Crystal, Space group, System, expt., Theory, Remark, Result
HfSeTe, P3m1, "sheet, 1 layer", -, LDA (VWN), -, density of electronic states g(E) within roughly 0.2 eV on either side of the Fermi level 0.245 states/eV per atom
PtNi₂, #10, "(001) surface plane, d_slab = 12.5 Å", -, vdW-DF-cx, -, density of electronic states g(E) within roughly 0.2 eV on either side of the Fermi level 1.678 states/eV per atom; spin polarisation near the Fermi level -66.30 %; highest spin moment of any atom 0.790 μ_B
Ti, P6/mmm, "(10-10) surface, 6.6 Å film", -, PBE, -, density of electronic states g(E) within roughly 0.2 eV on either side of the Fermi level 1.776 states/eV per atom
HfWN₂, #187, "(112̄0) surface plane, d_slab = 7.4 Å", -, PBE, -, density of electronic states g(E) within roughly 0.2 eV on either side of the Fermi level 0.564 states/eV per atom
ordered W₀.₆Mo₀.₄, #12, -, -, PBE, -, density of electronic states g(E) within roughly 0.2 eV on either side of the Fermi level 0.523 states/eV per atom
FePd, R-3m, -, "FePd (CuAuI type, P4/mmm): ordered moment = 2.85 μB (for Fe)", LDA, -, density of electronic states g(E) within roughly 0.2 eV on either side of the Fermi level 0.856 states/eV per atom; Fermi velocity averaged over the Fermi surface 3.888 10⁵ m/s; spin polarisation near the Fermi level -67.98 %; highest spin moment of any atom 2.881 μ_B
WC-type molybdenum phosphide, -, "(112̄0) surface plane, d_slab = 11.2 Å", -, PW91, -, density of electronic states g(E) within roughly 0.2 eV on either side of the Fermi level 0.727 states/eV per atom
MgAg2Al, Fm-3m, "(110) surface, 9.2 Å film", -, PBE+D3(BJ), -, density of electronic states g(E) within roughly 0.2 eV on either side of the Fermi level 0.348 states/eV per atom
Pt2Mo-type VNi2, Immm, -, -, LDA, -, density of electronic states g(E) within roughly 0.2 eV on either side of the Fermi level 0.844 states/eV per atom; Fermi velocity averaged over the Fermi surface 3.533 10⁵ m/s
VSiC₂, #156, "(112̄0) surface plane, d_slab = 7.8 Å", -, LDA, -, density of electronic states g(E) within roughly 0.2 eV on either side of the Fermi level 0.362 states/eV per atom
iron(II) sulfide, #129, "2D slab, 5-layer", -, LDA, doubtful, density of electronic states g(E) within roughly 0.2 eV on either side of the Fermi level 0.539 states/eV per atom
Mg₃Cu₅, #38, "(010) surface plane, d_slab = 6.0 Å", -, LDA, "doubtful: the k-mesh, or the interpolation on it, may be too coarse", density of electronic states g(E) within roughly 0.2 eV on either side of the Fermi level 0.414 states/eV per atom